* tetragonal Al3AsSb2 (100) surface (I-4m2, #119), 8.5 Å thick: PET-OMAD-S (machine-learned potential) surface energy 0.62 J/m²
* hexagonal CsNiBr3 (P63/mmc, #194): HSE largest spin moment on one atom 1.646 μB
* monoclinic Zr5NbC6 (C2/m, #12): r2SCAN+SOC density of states within about 0.4 eV of the Fermi level 0.183 states/eV per atom
* cubic CaCu3Ir4O12 (Im-3, #204), Fe_Cu, 1 in every 6 substituted: optB86b-vdW net spin moment of the cell 0.041 μB, largest spin moment on one atom 0.477 μB